DFT results

diamond cubic Si (Fd-3m), Zn on Si's site next to Zn on Si's site, charge +1, spin 1/2, about C2h symmetry, nucleus: Si with 4 Si at 2.35 to 2.36 Å, 3.79 Å from the atom with the most spin, mean of 4 alike by DD-PBE0 on HSE06 geometries (remark: probably depends on the cell's size; sensitive to the k-mesh; the isotropic part lacks core polarization) → isotropic hyperfine interaction with the ²⁹Si nucleus -3.21 MHz, anisotropic HF interaction constant b for ²⁹Si (defined by A∥ = a + 2b) -2.70 MHz
interstitial H near the amorphous-SiO$_2$-on-amorphous-InGaZnO$_4$ interface (model 2), amorphous SiO$_2$ layer, 1.5 Å away from interface 1, bonded to 1 oxygen atom(s) when the charge is +1 and 1 when it is -1 by HISS (remark: one site in one model; a metastable level in HSE06; includes a wider rearrangement of the stack; the H stays a proton, with its electrons on the stack's own atoms; the same calculation in HSE06 missed its lab check) → E(0/-1) − E$_V$, with E$_V$ of amorphous InGaZnO$_4$ 3.26 eV
gaseous BMe(NEtMe), name: (ethylmethylamido)(methyl)boron by CCSD(T)//ωB97X-D3(BJ) (remark: not checked against measurements; more diffuse functions might bind the anion more; the ion is at best metastable) → EA_ad 0.00 eV, vertical detachment energy (VDE) of the anion 0.19 eV
TiN (100), bare, reaction MoOCl4 → MoOCl3* + Cl* at a full inhibitor layer of butylphosphonic acid (bound by BuPO3H2 → PC4H10O3* + ½ H2; 5.6 per nm²), less one molecule per cell,, slab cell with a surface area of 1.78 nm² by rev-vdW-DF2//r2SCAN+rVV10 (remark: not checked against measurements; from a constrained structure, not a true saddle; its electronic state is in doubt) → E$_{TS}$ relative to the separated reactants -0.64 eV, TS energy on the inhibited surface relative to that on the uninhibited surface, each at its best site 3.82 eV
amorphous mixed oxide of indium, gallium and zinc in the atomic proportions 4:1:1, Ga atom (neighbours O at 1.88, 1.88, 1.89, 1.98 and 2.07 Å; nearest metal In at 3.03 Å), defect-free quenched configuration #1 by r2SCAN meta-GGA (remark: not checked against measurements; a learned potential made the glass) → initial-state Ga 1s binding energy relative to the average for gallium in the defect-free film -0.21 eV
ZrNi$_2$Al$_5$ (I4/mmm, no. 139), J ⟂ [100] within the (001) surface plane, single crystal, Fuchs-Sondheimer-type diffuse surfaces with p = 0 by r2SCAN + a Boltzmann size-effect model (remark: not checked against measurements; its bulk resistivity comes from a calculation that missed its lab check) → 295 K resistivity of a square nanowire, 5 nm × 5 nm cross-section 34.1 μΩ-cm, 295 K resistivity of a square nanowire, 10 nm × 10 nm cross-section 22.6 μΩ-cm, 295 K resistivity of a square nanowire, 20 nm × 20 nm cross-section 16.7 μΩ-cm
NH$_2$/NH-terminated amorphous Si$_3$N$_4$ (4.3 NH$_2$/nm², 4.3 NH/nm²), reaction NH2* + Hhfac → hfac* + NH3 (Hhfac = hexafluoroacetylacetone (enol)), 1.16 nm² supercell, gas pressure 10 Pa by transition-state theory on r2SCAN+rVV10 (remark: this method missed its lab check on sticking probabilities; a lower path may exist; its edge-sharing tetrahedra may be unusually reactive; one patch of a glass that a learned potential made; the slab has a lower form) → Arrhenius activation energy for reaction from the adsorbed state (250 °C) 0.81 eV, log₁₀ of the Arrhenius prefactor for the surface reaction starting from the adsorbed state, in s⁻¹, at 250 °C 12.8, log10 k$_{fwd}$ (k$_{fwd}$ in s⁻¹, adsorbed reactant) at 250 °C 5.0, log10 of the reverse rate constant in s⁻¹ at 250 °C 4.5, log10 of the fraction of impinging molecules that react at 250 °C -5.8
reaction SnF$_2$Br(g) → SnFBr(g) + F(g) by CCSD(T)//ωB97X-D3(BJ) (remark: not checked against measurements) → BDE at 0 K 2.81 eV